First-principles data

Co2HfSi2 (space group I4/mmm), -1.5% biaxial strain in the (001) plane by DFT (PBE) -> a 3.680 Å, cell parameter along the c axis 9.745 Å, theoretical density 8.873 g/cc, mean nearest-neighbor separation 2.358 Å, min. Hf–1NN distance 2.852 Å, largest Hf–ligand distance in the first coordination shell 3.053 Å
cubic perovskite CsSnI3 by DFT (PBEsol) -> a 6.161 Å, theoretical density 4.489 g/cc, mean nearest-neighbor separation 3.336 Å; vs measured: a = 6.219 Å (α, cubic perovskite, high-temperature phase, stable above 426 K)